First-principles data

EuAu2Si2(101) surface (space group #139), outermost layer a half-occupied layer of Eu, subsurface Au; r2SCAN; tensile surface stress averaged over directions 1.2 N/m
LaAl3O6(110) surface (space group #15), outermost layer O, subsurface LaAlO2; r2SCAN; outer atoms move out from slab middle (O) -0.15 Å
diamond-cubic Ge (space group #227), bismuth–vacancy pair (E center) (V(Ge)–Bi(Ge)); r2SCAN; binding energy (positive if they attract) (Bi_Ge(+1) + v_Ge(-2) → Bi_Ge–v_Ge(-1)) 1.65 eV; binding energy (positive if they attract) (Bi_Ge(+1) + v_Ge(-3) → Bi_Ge–v_Ge(-2)) 1.86 eV
zinc-blende HgSe (space group #216), interstitial selenium diffusion, path: the easiest; r2SCAN+rVV10 on a learned potential's paths; migration barrier 0.09 eV
SrCaP2 (space group #189), oxygen-for-phosphorus substitution, Wyck. 2e, frac. coords [0, 0, 0.19]; HSE06; transition level above valence band (0/-1) 0.06 eV; transition level below conduction band (0/-1) 1.07 eV
Pr(SO4)Cl (space group P21/c), (010) surface, ending in Pr over O, from the bulk band edges; r2SCAN (remark: 4f levels left out); electron affinity 1.37 eV
BaMg2Pt2(101) surface (space group #139), outermost layer Ba, subsurface Mg and, on the other side, outermost layer Mg, subsurface Pt; r2SCAN; mean surface energy 0.99 J/m²; mean tensile surface stress averaged over directions 0.8 N/m
ThNBr (space group #129), nitrogen antisite on the bromine site; HSE06 (remark: further charges may be stable); transition level above valence band (+1/0) 1.34 eV; transition level below conduction band (+1/0) 2.29 eV; transition level above valence band (0/-2) 2.56 eV; transition level below conduction band (0/-2) 1.06 eV
V6GeSb(100) surface (space group #200), outermost layer a half-occupied layer of V, subsurface V2Ge and, on the other side, outermost layer a half-occupied layer of V, subsurface V2Sb; r2SCAN; mean surface energy 2.29 J/m²; mean tensile surface stress averaged over directions 2.8 N/m
Sc4RuCu2Ga (space group R-3m), (10-11) surface, ending in half a plane of Ga over Sc; r2SCAN; tensile surface stress averaged over directions 1.9 N/m
AgZn2GaO4 (space group #121), zinc antisite on the gallium site; r2SCAN with HSE06 band edges; unpaired electrons (charge 0) 1; unpaired electrons (charge -1) 0.00
Ba2Mo3As3 (space group #187), arsenic–molybdenum anti-site defect pair, charge: 0; r2SCAN; energy to exchange two nearby atoms 5.88 eV
Mg2P2Se6(001) surface (space group #12), outermost layer 3 Se, subsurface P, from the bulk band edges; r2SCAN+rVV10; electron affinity 3.91 eV
anatase TiO2 (space group I41/amd), Mg on Ti's site next to a vacancy of O; HSE06 (remark: Mg_Ti–v_O(+2) is lower with its parts further apart; the host may rearrange around Mg_Ti–v_O(+2); the host may rearrange around Mg_Ti(+2)); binding energy (positive if they attract) (Fermi level at the host's own trapped hole's level) -0.15 eV
SmCuSi (space group P63/mmc), (10-10) surface, ending in 2 Sm over CuSi and, on the other side, ending in CuSi over CuSi; r2SCAN; mean surface energy 1.86 J/m²; mean tensile surface stress averaged over directions 1.1 N/m
Sr2ScGaO5 (space group #46), hydrogen in an interstitial position; HSE06; transition level above valence band (+1/-1) 2.93 eV; transition level below conduction band (+1/-1) 1.57 eV
MgCd7Te8(110) surface (space group #216), outermost layer a half-occupied layer of Cd4Te4, subsurface MgCd3Te4, from the bulk band edges; r2SCAN+rVV10; electron affinity 4.36 eV
Ca3Ga2P4 (space group C2/c), interstitial P, in the growth that favours it most; r2SCAN with HSE06 band edges (remark: further charges may be stable); formation energy with Fermi level in mid gap 1.37 eV
InGaZnO4 (space group #10), vacancy–tin complex (V(Ga)–Sn(In)), atomically ordered alloy; HSE06 (remark: shallow levels aren't counted); lowest stable charge -2 e
Y2(CN2)3 (space group R-3c), S on N's site; r2SCAN with HSE06 band edges; unpaired electrons (charge +1) 0.00; unpaired electrons (charge -1) 0.00; unpaired electrons (charge -2) 1
MgZnSe2 (space group #8), magnesium monovacancy, 2a position (0, 0, 0), optimal growth conditions for forming this defect; r2SCAN+rVV10 with HSE06 band edges; formation energy with Fermi level in mid gap 1.43 eV
Ba5Al5Si(0001) surface (space group #187), outermost layer a half-occupied layer of Ba, subsurface BaAl; r2SCAN; work function 2.41 eV
BaIrGe3(001) surface (space group #107), outermost layer a half-occupied layer of Ba, subsurface Ir; r2SCAN; work function 1.89 eV
CaZr0.75V0.25O3 (space group #62), randomly mixed alloy; r2SCAN+U; mean sizes of spin moments in atomic spheres (V) 0.78 μB
La4Cu6MnS10 (space group P-1), (01-1) surface, ending in Cu over S; r2SCAN; moment within spheres of topmost atoms (Mn) 4.25 μB
NaCl-type LaSe(111) surface, outermost layer La, subsurface Se; r2SCAN+rVV10; work function 3.37 eV
Cu2Ga2Te3S (space group #5), copper antisite on the gallium site, under the most favorable growth conditions for the defect; r2SCAN+rVV10 with HSE06 band edges; formation energy with Fermi level in mid gap 0.06 eV
V5Si (space group #65), neutral vanadium monovacancy, 2a position, fractional coordinates 0, 0, 0, vanadium-rich environment; r2SCAN; formation energy 2.04 eV
rhombohedral LaAlO3 (space group R-3c), vacancy of Al next to interstitial H; r2SCAN (remark: the host may rearrange around v_Al–H_i(0)); transition level above valence band (0/-2) 0.19 eV
La2In(11-20) surface (space group #187), outermost layer La2In, subsurface La2In; r2SCAN; tensile surface stress averaged over directions 1.1 N/m
BaC2O4 (space group P-1), (100) surface, ending in Ba over 2 O, from the bulk band edges; HSE06; ionization potential 6.53 eV
LiWSbO6 (space group Pbcn), (010) surface, ending in 2 O over Li, from the bulk band edges; HSE06; ionization potential 9.14 eV